DFT results

Within rev-vdW-DF2, the elementary step CH₂CCH* + * → CHCCH* + H* on Mo(111) (remark: not checked against measurements) is found to have a reaction energy relative to isolated adsorbed species, without coadsorbate interactions of -0.10 eV.
Within rev-vdW-DF2, an ordered monolayer of the thiol C10H5F17S (R-SH → RS* + H*, R = 1H,1H,2H,2H-perfluorodecyl, H* on a surface anion) on clean monoclinic HfO₂(1̄11) (molecular coverage 2.29 nm⁻², 1 per periodic cell) (remark: this kind of calculation missed its lab check; such tilts were far too large) is found to have an inclination of the molecular tails to the surface normal of 53 °.
An O atom (bonded to 3 In and 1 Ga; 2.75 Å from the defect) at an O vacancy holding two H (charge 0; as two H on metals; the missing O was bonded to 2 In, 1 Ga and 1 Zn; nearest metals In at 2.1 Å, In at 2.1 Å, Ga at 2.3 Å, Zn at 2.8 Å and Ga at 3.3 Å) in amorphous 3:1:2 indium-gallium-zinc oxide was studied in r2SCAN (remark: not checked against measurements; a learned potential made the glass; includes a lasting rearrangement of the glass; with the core hole its sign may differ), where its initial-state contribution to the O 1s binding energy shift from the average over O atoms in the defect-free film equals 0.16 eV and its initial-state ΔBE(O 1s) vs. the same atom without the defect equals -0.08 eV.
Within r2SCAN+rVV10, a free-standing (010) film of 6 cation layers cut from antipolar orthorhombic (Pbca) ZrO2 (indexed on a 10.1 × 5.3 × 5.1 Å cell, at +1.5% biaxial strain, bare) (remark: not checked against measurements) is found to have an effective coordination number (ECoN) of cation layer 1, counted from the surface (average of the two surfaces) of 5.1, an effective coordination number (ECoN) of cation layer 2, counted from the surface (average of the two surfaces) of 6.7 and an effective coordination number (ECoN) of cation layer 3, counted from the surface (average of the two surfaces) of 6.8.
Within r2SCAN, an O atom (bonded to 3 In and 1 Ga; 3.26 Å from the defect) at an O vacancy (charge 0; the missing O was bonded to 3 In and 1 Ga; nearest metals In at 1.9 Å, In at 2.0 Å, In at 2.5 Å, Ga at 2.5 Å and Ga at 2.9 Å) in InGaZnO₄ with an amorphous structure (remark: not checked against measurements; a learned potential made the glass; with the core hole its sign may differ) is found to have an initial-state contribution to the O 1s binding energy shift from the average over O atoms in the defect-free film of -0.04 eV and an initial-state ΔBE(O 1s) vs. the same atom without the defect of 0.03 eV.
Within ωB97X-D3(BJ), gaseous SnH2I2⁺ (doublet, cation of: dihydridodiiodotin) is found to have a zero point energy (ZPE) of 0.417 eV, a harmonic wavenumber of the lowest-frequency vibration of 105 cm⁻¹ and a highest harmonic frequency ω_max of 2097 cm⁻¹.
The reaction Si-H + H2O → Si-OH + H2 of one molecule with one Si-H bond in amorphous SiN:H network in which H makes up 20% of the atoms (Si₄₄N₆₂H₂₆ cell) (at one 1.48 Å bond picked as typical, with the attacked Si bonded to H at 1.48, N at 1.74, N at 1.75 and N at 1.78 Å, and the leaving H to 1 Si, with the molecule beside it, before it reacts) was studied in r2SCAN+rVV10 (remark: the glass is a bond-switching model), where its r(Si_attacked–H_leaving) equals 1.48 angstrom, its r(Si_attacked–O_molecule) equals 3.46 angstrom, its distance between the O of the molecule and the transferred H equals 0.98 angstrom and its H···H separation (leaving atom to transferred atom) equals 2.63 angstrom.
The band of the umbrella of CH3 bonded to Si (3 modes per cell) at the reacting site after the step O-H* + SiMe3(NMe2) → O-SiMe3* + HNMe2 on (0001)-oriented α-Al₂O₃ with a hydroxylated surface (15.3 bridging OH sites/nm²) (cell area 1.4 nm²) was studied in r2SCAN+rVV10 (remark: such values missed their lab check in r2SCAN+rVV10; the product may have lower forms), where its intensity-weighted centroid of the harmonic frequencies equals 1241 cm⁻¹ and its harmonic frequency of the deuterated isotopologue (D replacing H) equals 990 cm⁻¹.
Ge-substituted InAs (F-43m, 1.56% Ge occupancy on the As site, 2.8×10²⁰ cm⁻³) (periodically arranged neutral impurities, cell dimensions from r2SCAN+rVV10 for the undoped crystal, no spin-orbit interaction) was studied in TASK on r2SCAN geometries (remark: not checked against measurements), where its number of valence-band holes per acceptor equals 1.
an adatom of C on free-standing monolayer 2H-WS2 was studied in r2SCAN+rVV10 (remark: the same atoms are lower as another defect; such values missed their lab check), where its (0/-1) thermodynamic transition level above the valence band edge equals 2.17 eV, its (0/-1) thermodynamic transition level below the conduction band edge equals -0.20 eV and its (0/-1) charge transition level relative to the vacuum level equals -3.78 eV.
Within r2SCAN, phosphorus at an interstitial site in Rh [Fm3̄m] (preferred site, P with 6 Rh nearest neighbors, PH₃ as P source and H₂ as by-product) (remark: not checked against measurements) is found to have a heat of solution without zero-point correction of 0.74 eV and a ZPE-corrected solution energy of 0.58 eV.
Within ωB97M-V/SMD//B3LYP-D4, the fourth transition state in the aqueous cleavage of the Si-N bond of Si(NH2)2F-NHSiH3 (a cluster model of silicon nitride) by water (helped by HF) (3 further explicit waters, etchant at 1 mol/L, associative path; at this point: Si-O forms) is found to have a Wiberg index of the scissile Si–N bond to the leaving group of 0.74, an IAO net charge q(Si) of the central atom of 1.86 e, an IAO partial charge of the leaving nitrogen atom of -1.21 e and a WBI(Si–O, forming) of 0.04.
Within HSE06, Mn on C's site in 4H-SiC [P63mc] (4H polytype, quasi-cubic (k) C site, charge +2, 3 unpaired electrons, Mn relaxed off the site, like an interstitial beside a vacancy) (remark: from a small supercell, whose images affect the defect strongly) is found to have an interatomic distance between Mn and the closest of the carbon atoms neighboring it or its unrelaxed position of 2.08 angstrom, a radial force constant for the shortest Mn–C contact (counting C atoms neighbouring Mn or its unrelaxed site) of 7.0 eV/Å², a length of each of the 2nd through 3rd shortest Mn–C contacts, counting neighbors of Mn and of its unrelaxed position of 2.10 angstrom, a Mn–C stretching force constant for the 2nd to 3rd nearest C atoms among the neighbors of Mn and of its initial site of 6.2 eV/Å², an interatomic distance from Mn to each of its 3 nearest Si among the neighbours of Mn and of its original site of 2.20 angstrom and a k_stretch(Mn–Si) for the 3 nearest Si neighbouring Mn or its starting site of 12.5 eV/Å².
Within r2SCAN, C solute at the (101̄2)[12̄10] STGB in hcp Ru (interstitial solute, N/A = 2.92 nm⁻²) is found to have a nearest-neighbor C-Ru distance (shortest) of 1.99 angstrom, a Q_Bader of solute C of -0.85 e and an increase in normal expansion over the pure, solute-free grain boundary of 0.14 angstrom.
HfAuGa [P6̄m2] (r2SCAN-relaxed structure) was studied in LAK + Boltzmann transport with a constant mean free path (remark: the same calculation in r2SCAN missed its lab check; the mean Hall coefficient's sign depends on the scattering that is assumed), where its ordinary Hall coefficient R0 at 295 K in a weak field parallel to a (negative for electron-like carriers) equals -20.1 ×10⁻¹⁰ m³/C, its normal Hall coefficient at 295 K in a weak magnetic field parallel to c (negative for n-type conduction) equals 23.2 ×10⁻¹⁰ m³/C and its ordinary RH at 295 K (low-field limit, directional average, negative if electron-like) equals -5.69 ×10⁻¹⁰ m³/C.
Within r2SCAN+rVV10//rev-vdW-DF2, adsorbed Si₃H₈ on the silicon-terminated (210) surface of HfSi (indexed with b < c < a) (remark: the same calculation in rev-vdW-DF2 missed its lab check; an adsorbate has partly split) is found to have an adsorption energy (negative values indicate binding) of -2.62 eV and a ΔE_form (ref. SiH₄(g) and H₂(g)) of -2.43 eV.
Within HSE06//r2SCAN+rVV10, the removal of one surface atom as SiF4(g) on rearranged bare (0001) surface of β-Si₃N₄ after fluorine replaces 2.0 nitrogen atoms per square nanometer in a ratio of 3 F to one N (1.50 nm² surface cell) (remark: not checked against measurements; a rebuilt layer, which a real surface needn't reach; an upper bound) is found to have an energy required for removal at the least strongly held site found, any ligands being taken from the surface of 10.17 eV.
Within rev-vdW-DF2//r2SCAN+rVV10, MeCHO adsorbed on amorphous SiO2 with 2.1 OSiMe3 and 2.1 OH per nm² (coverage 0.69 per nm², reacted: C3H7O (with CH3 from the surface, on Si)) (remark: not checked against measurements; one small patch, and a learned potential made the glass; the surface is metastable, as it has a lower form; other products may be lower) is found to have an energy of reactive adsorption from the gas phase, negative for exothermic adsorption of -1.71 eV.
wurtzite AlN with 16.7% Be and 16.7% Si on the cation sublattice (zero external stress, random alloy modelled by one Al₃₂Be₈Si₈N₄₈ SQS) was studied in r2SCAN (remark: the same calculation in r2SCAN+rVV10 missed its lab check), where its kt2 (electromechanical coupling) equals 4.1 %.
the Ruddlesden-Popper phase Ca₃Ti₂O₇ ((001) film at 0% biaxial strain, space group Cmc21, the ideal Ruddlesden-Popper cell's axes a ≤ b) was studied in PBEsol (remark: the same calculation in r2SCAN+rVV10 missed its lab check; the cell is polar, so this may be a frozen ferroelectric's response; r2SCAN+rVV10 missed a lab check of how strain shifts anatase's soft mode), where its frequency of the soft mode polarized along a equals 122 cm⁻¹, its frequency of the soft mode polarized along b equals 122 cm⁻¹, its frequency of the soft mode polarized along c equals 211 cm⁻¹, its soft-mode fraction of the ionic dielectric constant along a equals 0.39, its relative weight of the soft mode in the phonon part of the permittivity (E ∥ b) equals 0.39 and its relative weight of the soft mode in the phonon part of the permittivity (E ∥ c) equals 0.30.
Within harmonic transition-state theory on rev-vdW-DF2, the reaction Ta(CH3CH(CH2)CH3)I4* → TaI4* + CH3CH(CH2)CH3* on Al-terminated Al3Ta(110) (remark: this method missed its lab check on barriers) is found to have a log10 of the forward rate constant in s⁻¹ at 200 °C of 10.7, a log10 of the forward rate constant in s⁻¹ at 300 °C of 11.0, a log10 of the forward rate constant in s⁻¹ at 400 °C of 11.2 and a log10 kb (s⁻¹ per site, unit coverages) at 300 °C of 0.6.
the dissociative attachment of a free electron to H₂NCH₂CH₂NH₂ (gas phase, products NH₂CHCH₂NH₂⁻ and H) (parent molecule: ethylenediamine) was studied in CCSD(T)//ωB97X-D3(BJ) (remark: not checked against measurements), where its Eth (thermochemical, 0 K) equals 3.95 eV.
the reaction Ir(MeCp)(chd)* + O* → Ir(cyclo[CH2CHCHCHCHCH])(MeCp)* + OH* on Ir(111) (chd: 1,3-cyclohexadiene) was studied in RPBE//rev-vdW-DF2 (remark: this method puts whole depositions too far uphill), where its reaction energy relative to isolated adsorbed species, without coadsorbate interactions equals -1.00 eV.
Within r2SCAN molecular dynamics, one impact of a neutral 50 eV Ar atom on p(2×2) buckled-dimer model of the bare Si₀.₅Ge₀.₅(100) surface (incident at 75° from the normal, on a line that passes 1.98 Å from Ge at the top and 1.95 Å from Si 0.9 Å below the top, slab at 0 K, depths below the host's highest atom, negative above it) (remark: one trajectory, not a mean) is found to have a nearest-neighbor distance of the projectile at t = 26.3 fs of 2.27 angstrom, a nearest-neighbor distance of the projectile at t = 30.6 fs of 2.63 angstrom, a nearest-neighbor distance of the projectile at t = 50.2 fs of 2.06 angstrom, a nearest-neighbor distance of the projectile at t = 69.2 fs of 2.71 angstrom, a nearest-neighbor distance of the projectile at t = 94.7 fs of 2.53 angstrom and a nearest-neighbor distance of the projectile at t = 116 fs of 3.89 angstrom.